Calculated properties

AlGaS2Se (space group Cmc21), -1.6% biaxial strain in the (010) plane; rev-vdW-DF2; calculated Eg: 2.18 eV
VReFe₄ (space group F-43m), +2% (001) biaxial strain; r2SCAN (remark: doubtful); calculated Eg: 0.00 eV
Hf2ZrTiSi4 (space group Pm), -3% uniaxial strain along [100]; BLYP; calculated Eg: 0.00 eV
HfWN₂ (space group P-6), -1.6% (10-10) biaxial strain; sX-LDA; calculated Eg: 0.00 eV
MgCd₂SSe₂ (space group Imm2); HISS+SOC; calculated Eg: 2.52 eV
Ag4Cl2IBr (space group Ama2); evGW0@PBEsol; calculated Eg: 1.88 eV
CHI3 (space group P63), at 3 GPa; HSE06+D3; calculated Eg: 2.76 eV
ordered Zr₁.₅Ti₀.₅CGa (space group P3m1); SOGGA11; calculated Eg: 0.00 eV
Zr₃NbGa₂C₂ (space group P-3m1); OFR2; calculated Eg: 0.00 eV
Ti₂Ta₂Ru₂Co₃Ni₃ (space group P1); HSE06; calculated Eg: 0.00 eV
KRb3Li4Te4 (space group Pmm2); HSE06; calculated Eg: 3.12 eV
U3Si2C2 (space group I4/mmm); HSE06 (remark: doubtful: it relaxed to a cell whose proportions differ from the given one's by over 8%); calculated Eg: 0.00 eV
C₆H₅NO₂ (space group P-1), under an applied pressure of 0.5 GPa; HSE06+D3; calculated Eg: 4.43 eV
Ca₄Hf₃O₁₀ (space group I4/mmm); B1WC; calculated Eg: 4.95 eV
ordered In₀.₃₇₅Ga₀.₅Al₀.₁₂₅As (space group Pm); TASK; calculated Eg: 0.84 eV
ordered Al₀.₂₅In₀.₇₅P₀.₂₅Sb₀.₆₂₅As₀.₁₂₅ (space group Cm); HSE06; calculated Eg: 0.65 eV
EuAgTeF (space group P4/nmm), +3% uniaxial strain along [110]; r2SCANh; calculated Eg: 1.35 eV
PtZn₇Cd (space group Fmm2); HSEsol; calculated Eg: 0.00 eV
Pt₇Cu (space group Fm-3m), ε_[111] = +1%, uniaxial; PBEsol; calculated Eg: 0.00 eV
SrPbCo₄C₄ (space group I422); TASK; calculated Eg: 0.00 eV
VRuCoAl (space group P4mm), with the lattice vectors of VRuCoGa; HSE06; calculated Eg: 0.00 eV
TaMnNiRh (space group I-4m2); HSE06 (remark: doubtful: it relaxed to a cell whose proportions differ from the given one's by over 8%); calculated Eg: 0.00 eV
Ca3OTe2 (space group P-3m1); M06-SX; calculated Eg: 2.00 eV
La₃Al₁₅Hf₅O₃₇ (space group Cc); SCAN+rVV10 (remark: doubtful: the cells may differ in a second way, such as a distortion that only some of them made, so their differences needn't come from the stated change); calculated Eg: 4.52 eV